Relaxed structures from a DFT study of Rh on Si's site at the Frank partial of vacancy type in Si (Fd-3m)

They can include metastable forms and reference structures, such as a clean host or a free molecule. Learned potentials proposed many of the starting structures, and made any amorphous part.

The defect in the dipole's cell (RhSi615, net moment 1 μB), relaxed in r2SCAN:
616
Lattice="21.269 -20.057 -2.2998 19.0102 20.057 1.6686 0 0 15.3992" pbc="T T T"
Si 31.861 -7.059 -0.558
Si 34.042 -6.064 -0.585
Si 34.056 -3.675 -0.61
Si 29.591 -3.143 -0.617
Si 36.281 -2.793 -0.624
Si 18.408 -17.279 -0.354
Si 20.69 -16.526 -0.355
Si 22.989 -13.386 -0.363
Si 23.023 -11.034 -0.368
Si 29.713 -10.597 -0.449
Si 25.252 -10.161 -0.397
Si 25.289 -7.802 -0.397
Si 20.739 -7.295 -0.359
Si 27.478 -6.797 -0.438
Si 20.736 -4.988 -0.354
Si 27.516 -4.42 -0.425
Si 22.937 -4.209 -0.364
Si 18.604 -1.136 -0.368
Si 20.731 -14.176 -0.344
Si 16.177 -13.322 -0.304
Si 16.197 -10.959 -0.294
Si 18.478 -10.34 -0.33
Si 18.498 -8.021 -0.337
Si 14.021 -6.877 -0.293
Si 14.038 -4.543 -0.33
Si 16.345 -4.168 -0.345
Si 22.775 -1.928 -0.297
Si 11.759 -9.705 -0.19
Si 11.73 -7.318 -0.16
Si 24.885 -1.098 -0.225
Si 7.357 -6.045 -0.079
Si 24.88 1.169 -0.13
Si 7.391 -3.629 -0.041
Si 9.662 -2.882 -0.046
Si 2.816 -0.38 0.042
Si 27.164 1.41 0.027
Si 7.312 0.443 0.13
Si 9.549 -0.345 0.242
Si 30.741 0.37 1.031
Si 32.97 -0.432 1.184
Si 30.735 -3.892 1.31
Si 32.913 -2.871 1.301
Si 13.184 -1.365 1.276
Si 39.697 -0.379 1.302
Si 37.448 0.394 1.274
Si 30.617 2.929 1.284
Si 30.722 -6.323 1.367
Si 15.463 -1.137 1.433
Si 32.881 3.653 1.354
Si 32.913 6.077 1.402
Si 26.365 -13.255 1.535
Si 26.394 -10.879 1.523
Si 28.575 -9.879 1.482
Si 28.614 -7.489 1.475
Si 24.125 -7.135 1.535
Si 26.319 -3.854 1.523
Si 15.441 1.128 1.528
Si 28.541 7.399 1.518
Si 28.515 9.775 1.536
Si 21.847 -17.286 1.569
Si 24.109 -16.488 1.565
Si 17.311 -14.126 1.612
Si 24.135 -14.125 1.559
Si 19.589 -13.424 1.588
Si 19.62 -11.084 1.59
Si 21.875 -10.315 1.563
Si 15.108 -10.095 1.639
Si 21.898 -7.982 1.562
Si 15.107 -7.749 1.626
Si 17.398 -7.241 1.591
Si 17.422 -4.943 1.58
Si 24.129 -4.807 1.551
Si 19.641 -4.225 1.574
Si 12.968 -3.652 1.594
Si 19.62 -1.919 1.564
Si 21.764 -1.146 1.624
Si 17.55 1.949 1.604
Si 26.265 4.582 1.649
Si 26.262 6.917 1.626
Si 24.081 10.985 1.622
Si 24.094 13.347 1.628
Si 12.834 -10.645 1.714
Si 26.083 -1.564 1.707
Si 21.72 1.155 1.675
Si 17.365 4.227 1.68
Si 23.96 4.195 1.663
Si 12.778 4.42 1.739
Si 19.565 5.006 1.672
Si 19.551 7.313 1.678
Si 14.995 7.803 1.714
Si 21.789 8.042 1.66
Si 15.025 10.163 1.715
Si 21.801 10.36 1.653
Si 17.253 11.04 1.686
Si 17.281 13.393 1.682
Si 19.536 14.187 1.663
Si 19.563 16.537 1.668
Si 21.835 17.293 1.661
Si 8.411 -6.984 1.833
Si 10.658 -6.363 1.79
Si 10.663 -3.945 1.837
Si 23.865 1.923 1.774
Si 12.803 6.797 1.753
Si 10.565 10.594 1.766
Si 3.976 -3.549 1.912
Si 6.246 -2.798 1.901
Si 3.989 2.803 1.942
Si 10.694 3.147 1.932
Si 6.226 3.662 1.934
Si 6.237 6.056 1.908
Si 8.416 7.055 1.876
Si 6.194 -0.385 2.029
Si 27.697 0.146 2.012
Si 3.955 0.41 1.979
Si 10.569 0.682 2.224
Si 29.733 -0.66 2.92
Si 12.611 -0.116 3.143
Si 34.079 0.402 3.135
Si 34.047 -3.655 3.231
Si 29.596 -3.132 3.227
Si 36.281 -2.79 3.225
Si 36.315 -0.396 3.19
Si 31.862 -7.055 3.29
Si 34.039 -6.051 3.259
Si 34.019 2.818 3.265
Si 36.289 3.566 3.257
Si 29.62 3.979 3.31
Si 31.866 7.021 3.349
Si 29.713 -10.596 3.401
Si 27.48 -6.79 3.412
Si 27.515 -4.41 3.425
Si 16.461 -1.899 3.377
Si 14.232 1.584 3.448
Si 29.621 6.401 3.392
Si 18.43 -17.278 3.508
Si 20.703 -16.524 3.501
Si 20.735 -14.173 3.508
Si 22.991 -13.384 3.487
Si 16.18 -13.324 3.548
Si 23.025 -11.031 3.483
Si 18.478 -10.342 3.52
Si 25.254 -10.158 3.453
Si 18.497 -8.023 3.513
Si 25.29 -7.798 3.453
Si 20.737 -7.298 3.491
Si 20.733 -4.991 3.496
Si 14.038 -4.546 3.52
Si 16.344 -4.169 3.504
Si 22.934 -4.214 3.485
Si 18.605 -1.136 3.481
Si 18.559 1.164 3.531
Si 25.172 10.123 3.54
Si 27.442 10.689 3.477
Si 16.196 -10.961 3.556
Si 14.019 -6.88 3.557
Si 22.764 -1.934 3.555
Si 24.871 -1.11 3.627
Si 20.703 1.937 3.592
Si 27.323 3.681 3.578
Si 13.98 3.868 3.639
Si 20.663 4.243 3.593
Si 16.171 4.818 3.616
Si 22.88 4.964 3.59
Si 16.163 7.145 3.631
Si 22.889 7.263 3.584
Si 25.175 7.778 3.556
Si 18.389 7.994 3.608
Si 18.405 10.327 3.607
Si 13.884 10.878 3.647
Si 20.658 11.099 3.583
Si 13.912 13.253 3.636
Si 20.682 13.438 3.584
Si 16.136 14.134 3.61
Si 22.959 14.144 3.561
Si 16.156 16.498 3.601
Si 18.412 17.301 3.595
Si 11.76 -9.715 3.658
Si 11.729 -7.325 3.688
Si 24.847 1.156 3.726
Si 11.667 7.49 3.69
Si 11.703 9.879 3.685
Si 7.357 -6.045 3.772
Si 7.391 -3.628 3.809
Si 9.662 -2.882 3.803
Si 9.546 3.893 3.85
Si 9.558 6.324 3.8
Si 2.816 -0.379 3.892
Si 0.566 0.394 3.866
Si 27.124 1.389 3.887
Si 7.363 2.878 3.862
Si 7.312 0.443 3.979
Si 9.549 -0.345 4.092
Si 30.736 0.365 4.915
Si 32.969 -0.429 5.038
Si 13.185 -1.365 5.125
Si 37.45 0.394 5.128
Si 30.721 -6.319 5.215
Si 30.734 -3.884 5.161
Si 32.915 -2.867 5.154
Si 39.699 -0.379 5.153
Si 30.619 2.908 5.216
Si 32.885 3.652 5.214
Si 28.575 -9.878 5.331
Si 28.614 -7.487 5.325
Si 15.464 -1.137 5.282
Si 32.915 6.074 5.259
Si 28.556 7.351 5.349
Si 21.849 -17.286 5.427
Si 24.11 -16.488 5.419
Si 24.135 -14.125 5.41
Si 19.588 -13.425 5.439
Si 26.365 -13.255 5.385
Si 19.619 -11.085 5.44
Si 26.395 -10.878 5.373
Si 21.874 -10.316 5.413
Si 21.897 -7.984 5.411
Si 17.396 -7.242 5.441
Si 24.124 -7.137 5.385
Si 17.42 -4.944 5.43
Si 24.126 -4.809 5.401
Si 19.639 -4.227 5.424
Si 26.316 -3.857 5.375
Si 12.968 -3.653 5.443
Si 19.616 -1.921 5.416
Si 15.442 1.128 5.378
Si 28.522 9.742 5.375
Si 17.31 -14.127 5.466
Si 15.107 -10.096 5.489
Si 15.106 -7.751 5.476
Si 21.759 -1.148 5.477
Si 21.71 1.152 5.53
Si 17.551 1.948 5.453
Si 17.37 4.226 5.53
Si 23.957 4.189 5.517
Si 26.261 4.568 5.511
Si 19.571 5.005 5.524
Si 26.268 6.904 5.472
Si 19.552 7.311 5.529
Si 21.79 8.039 5.512
Si 21.802 10.358 5.503
Si 17.253 11.04 5.536
Si 24.082 10.982 5.473
Si 24.094 13.345 5.478
Si 17.281 13.393 5.532
Si 19.536 14.188 5.513
Si 19.563 16.538 5.518
Si 21.835 17.294 5.511
Si 12.834 -10.648 5.565
Si 10.658 -6.365 5.637
Si 26.075 -1.569 5.559
Si 23.853 1.918 5.634
Si 12.777 4.418 5.588
Si 12.804 6.795 5.602
Si 14.995 7.802 5.564
Si 15.026 10.161 5.565
Si 10.565 10.597 5.615
Si 8.414 -6.993 5.676
Si 10.663 -3.946 5.685
Si 8.416 7.056 5.725
Si 3.976 -3.549 5.761
Si 6.246 -2.796 5.75
Si 3.955 0.41 5.828
Si 3.985 2.803 5.792
Si 10.693 3.146 5.781
Si 6.224 3.663 5.783
Si 6.236 6.057 5.758
Si 6.194 -0.384 5.878
Si 27.69 0.136 5.871
Si 10.569 0.682 6.074
Si 29.726 -0.667 6.792
Si 36.312 -0.397 7.042
Si 12.611 -0.116 6.992
Si 34.073 0.4 6.995
Si 31.864 -7.061 7.134
Si 34.04 -6.053 7.107
Si 34.048 -3.657 7.082
Si 29.594 -3.138 7.082
Si 36.281 -2.791 7.076
Si 34.02 2.815 7.126
Si 36.289 3.565 7.111
Si 29.713 -10.597 7.249
Si 16.46 -1.899 7.228
Si 29.629 3.973 7.227
Si 31.866 7.018 7.205
Si 22.989 -13.385 7.338
Si 23.023 -11.033 7.333
Si 25.253 -10.159 7.303
Si 25.289 -7.8 7.303
Si 20.735 -7.299 7.341
Si 27.479 -6.793 7.262
Si 20.731 -4.992 7.346
Si 27.512 -4.414 7.276
Si 22.932 -4.216 7.336
Si 18.604 -1.136 7.332
Si 14.232 1.583 7.298
Si 29.623 6.393 7.252
Si 27.447 10.675 7.316
Si 18.412 -17.279 7.37
Si 20.693 -16.526 7.357
Si 20.731 -14.175 7.36
Si 16.174 -13.327 7.4
Si 16.194 -10.963 7.406
Si 18.476 -10.343 7.37
Si 18.496 -8.024 7.362
Si 14.019 -6.879 7.406
Si 14.037 -4.545 7.369
Si 16.344 -4.169 7.354
Si 22.761 -1.936 7.407
Si 18.555 1.164 7.384
Si 20.698 1.936 7.447
Si 27.33 3.674 7.442
Si 20.669 4.242 7.447
Si 22.89 4.961 7.449
Si 22.894 7.259 7.433
Si 25.183 7.771 7.404
Si 25.176 10.118 7.388
Si 20.657 11.1 7.432
Si 20.682 13.439 7.433
Si 22.959 14.145 7.41
Si 18.412 17.3 7.445
Si 11.76 -9.709 7.505
Si 11.728 -7.322 7.536
Si 24.87 -1.114 7.482
Si 13.98 3.868 7.488
Si 16.17 4.817 7.463
Si 16.164 7.143 7.48
Si 11.667 7.489 7.538
Si 18.389 7.994 7.457
Si 11.705 9.877 7.532
Si 18.405 10.326 7.456
Si 13.883 10.882 7.493
Si 13.91 13.259 7.481
Si 16.136 14.135 7.459
Si 16.155 16.499 7.45
Si 7.358 -6.047 7.616
Si 24.848 1.152 7.581
Si 9.558 6.323 7.648
Si 7.391 -3.63 7.656
Si 9.662 -2.883 7.652
Si 2.817 -0.379 7.742
Si 0.568 0.394 7.717
Si 7.363 2.878 7.711
Si 9.546 3.893 7.699
Si 7.312 0.443 7.829
Si 27.127 1.379 7.75
Si 9.549 -0.346 7.941
Si 30.724 0.357 8.788
Si 32.962 -0.44 8.896
Si 30.74 -3.908 9.006
Si 32.915 -2.878 9.006
Si 13.184 -1.365 8.975
Si 39.699 -0.379 9.002
Si 37.45 0.394 8.977
Si 30.726 -6.333 9.059
Si 15.462 -1.137 9.132
Si 32.881 3.642 9.075
Si 32.91 6.068 9.118
Si 26.365 -13.256 9.235
Si 26.394 -10.88 9.222
Si 28.575 -9.882 9.18
Si 28.615 -7.493 9.173
Si 24.122 -7.139 9.235
Si 26.314 -3.86 9.227
Si 15.439 1.128 9.229
Si 30.619 2.905 9.151
Si 28.559 7.358 9.203
Si 28.522 9.747 9.224
Si 21.852 -17.287 9.275
Si 24.112 -16.489 9.267
Si 17.299 -14.133 9.319
Si 24.136 -14.126 9.259
Si 19.58 -13.429 9.29
Si 19.615 -11.089 9.29
Si 21.871 -10.319 9.263
Si 15.107 -10.093 9.339
Si 21.895 -7.986 9.261
Si 15.107 -7.748 9.325
Si 17.397 -7.241 9.291
Si 17.421 -4.943 9.28
Si 24.125 -4.811 9.251
Si 19.64 -4.226 9.274
Si 12.968 -3.652 9.292
Si 19.617 -1.92 9.267
Si 21.76 -1.147 9.329
Si 17.549 1.948 9.305
Si 26.273 6.904 9.326
Si 24.083 10.983 9.319
Si 24.095 13.345 9.325
Si 12.832 -10.637 9.412
Si 26.079 -1.571 9.411
Si 21.713 1.154 9.381
Si 17.366 4.227 9.379
Si 23.978 4.189 9.377
Si 12.777 4.418 9.437
Si 26.291 4.568 9.38
Si 19.567 5.005 9.371
Si 19.552 7.312 9.377
Si 14.994 7.802 9.412
Si 21.79 8.041 9.359
Si 15.026 10.16 9.411
Si 21.802 10.359 9.351
Si 17.252 11.04 9.385
Si 17.281 13.393 9.38
Si 19.536 14.187 9.362
Si 19.563 16.538 9.367
Si 21.836 17.294 9.36
Si 8.412 -6.986 9.524
Si 10.658 -6.364 9.486
Si 10.662 -3.945 9.535
Si 23.857 1.919 9.487
Si 12.803 6.796 9.451
Si 10.567 10.593 9.461
Si 3.976 -3.549 9.61
Si 6.247 -2.798 9.599
Si 3.989 2.803 9.642
Si 10.693 3.146 9.63
Si 6.226 3.662 9.633
Si 6.237 6.056 9.607
Si 8.417 7.056 9.574
Si 6.195 -0.385 9.728
Si 27.71 0.121 9.73
Si 3.956 0.41 9.678
Si 10.568 0.682 9.923
Si 29.737 -0.742 10.646
Si 12.61 -0.116 10.842
Si 34.069 0.393 10.847
Si 34.057 -3.677 10.924
Si 29.588 -3.181 10.921
Si 36.282 -2.793 10.924
Si 36.311 -0.398 10.889
Si 31.862 -7.06 10.988
Si 34.043 -6.066 10.953
Si 33.963 2.807 11.014
Si 36.254 3.559 10.976
Si 29.713 -10.598 11.099
Si 27.476 -6.805 11.112
Si 27.509 -4.432 11.125
Si 16.459 -1.898 11.078
Si 14.23 1.584 11.148
Si 29.616 6.404 11.112
Si 31.86 7.033 11.056
Si 18.421 -17.28 11.208
Si 20.698 -16.526 11.201
Si 20.731 -14.176 11.208
Si 22.989 -13.386 11.187
Si 16.156 -13.336 11.248
Si 23.022 -11.035 11.183
Si 18.471 -10.347 11.22
Si 25.251 -10.163 11.153
Si 18.494 -8.026 11.212
Si 25.287 -7.805 11.152
Si 20.735 -7.3 11.191
Si 20.731 -4.993 11.196
Si 14.038 -4.543 11.219
Si 16.345 -4.168 11.204
Si 22.933 -4.215 11.186
Si 18.603 -1.136 11.183
Si 18.556 1.164 11.234
Si 29.706 3.984 11.234
Si 25.173 10.123 11.236
Si 27.445 10.685 11.162
Si 16.186 -10.967 11.256
Si 14.02 -6.877 11.256
Si 22.767 -1.935 11.257
Si 24.876 -1.11 11.333
Si 20.699 1.938 11.297
Si 27.373 3.693 11.331
Si 13.979 3.869 11.338
Si 20.662 4.244 11.291
Si 16.169 4.819 11.313
Si 22.881 4.965 11.29
Si 16.163 7.145 11.33
Si 22.892 7.263 11.281
Si 25.18 7.778 11.252
Si 18.389 7.995 11.306
Si 18.405 10.327 11.305
Si 13.885 10.877 11.34
Si 20.658 11.1 11.281
Si 13.913 13.252 11.326
Si 20.683 13.439 11.282
Si 16.136 14.133 11.308
Si 22.959 14.144 11.258
Si 16.157 16.498 11.3
Si 18.413 17.3 11.294
Si 11.76 -9.705 11.357
Si 11.729 -7.318 11.387
Si 24.866 1.156 11.425
Si 11.667 7.49 11.388
Si 11.703 9.879 11.382
Si 7.358 -6.046 11.467
Si 7.391 -3.63 11.507
Si 9.662 -2.882 11.502
Si 9.547 3.893 11.549
Si 9.559 6.324 11.498
Si 2.817 -0.38 11.591
Si 0.568 0.393 11.567
Si 27.148 1.395 11.593
Si 7.364 2.878 11.561
Si 7.312 0.442 11.679
Si 9.549 -0.345 11.791
Si 30.791 0.333 12.542
Si 32.986 -0.512 12.733
Si 13.183 -1.365 12.825
Si 37.447 0.391 12.827
Si 30.722 -6.328 12.916
Si 30.737 -3.903 12.864
Si 32.936 -2.916 12.853
Si 39.697 -0.38 12.852
Si 32.664 3.635 12.915
Si 28.575 -9.882 13.031
Si 28.614 -7.494 13.025
Si 15.462 -1.137 12.982
Rh 30.516 2.779 13.022
Si 32.882 6.058 12.961
Si 28.552 7.39 13.048
Si 21.851 -17.287 13.123
Si 24.112 -16.489 13.117
Si 24.136 -14.126 13.108
Si 19.581 -13.429 13.136
Si 26.365 -13.257 13.085
Si 19.615 -11.088 13.138
Si 26.394 -10.881 13.072
Si 21.871 -10.318 13.112
Si 21.896 -7.985 13.111
Si 17.399 -7.239 13.141
Si 24.124 -7.137 13.085
Si 17.422 -4.941 13.13
Si 24.129 -4.808 13.1
Si 19.642 -4.225 13.124
Si 26.319 -3.856 13.076
Si 12.968 -3.652 13.143
Si 19.618 -1.919 13.116
Si 15.439 1.129 13.078
Si 28.515 9.769 13.073
Si 17.3 -14.131 13.158
Si 15.11 -10.088 13.189
Si 15.109 -7.744 13.176
Si 21.762 -1.146 13.177
Si 21.72 1.155 13.228
Si 17.548 1.949 13.154
Si 17.366 4.228 13.228
Si 23.953 4.195 13.217
Si 26.255 4.583 13.218
Si 19.566 5.006 13.22
Si 26.267 6.918 13.174
Si 19.551 7.313 13.227
Si 21.789 8.042 13.208
Si 21.801 10.36 13.201
Si 17.253 11.041 13.235
Si 24.082 10.984 13.169
Si 24.094 13.346 13.176
Si 17.281 13.393 13.231
Si 19.536 14.187 13.212
Si 19.563 16.537 13.217
Si 21.836 17.293 13.21
Si 12.836 -10.629 13.266
Si 10.658 -6.363 13.338
Si 26.097 -1.562 13.256
Si 23.865 1.923 13.329
Si 12.777 4.42 13.287
Si 12.803 6.797 13.302
Si 14.994 7.804 13.263
Si 15.025 10.163 13.263
Si 10.565 10.593 13.313
Si 8.411 -6.984 13.378
Si 10.663 -3.944 13.386
Si 6.246 -2.798 13.45
Si 8.417 7.055 13.424
Si 3.976 -3.549 13.46
Si 3.956 0.409 13.528
Si 3.989 2.802 13.492
Si 10.693 3.147 13.481
Si 6.226 3.662 13.483
Si 6.237 6.056 13.457
Si 6.195 -0.386 13.578
Si 27.734 0.141 13.562
Si 10.568 0.682 13.773
Si 29.783 -0.685 14.433
Si 36.308 -0.397 14.74
Si 12.61 -0.116 14.693
Si 34.066 0.391 14.672
Si 33.956 2.811 14.779
Si 36.251 3.561 14.789
Si 29.668 4.107 14.771
Si 16.46 -1.899 14.928
Si 31.859 7.042 14.901
Si 14.23 1.584 14.999
Si 29.598 6.476 14.975
Si 27.443 10.688 15.019
Si 18.557 1.165 15.082
Si 20.701 1.938 15.143
Si 27.373 3.715 15.124
Si 20.659 4.244 15.143
Si 22.875 4.966 15.141
Si 22.89 7.265 15.132
Si 25.177 7.783 15.102
Si 25.171 10.126 15.089
Si 20.658 11.1 15.132
Si 20.682 13.439 15.133
Si 22.959 14.144 15.109
Si 18.412 17.299 15.145
Si 13.979 3.869 15.188
Si 16.169 4.819 15.164
Si 16.163 7.146 15.18
Si 11.667 7.49 15.239
Si 18.389 7.995 15.156
Si 11.703 9.88 15.234
Si 18.405 10.327 15.156
Si 13.884 10.88 15.194
Si 13.911 13.256 15.181
Si 16.136 14.134 15.159
Si 16.156 16.497 15.15
Si 9.559 6.324 15.349
Si 0.567 0.393 15.416
Si 7.364 2.878 15.411
Si 9.547 3.894 15.399
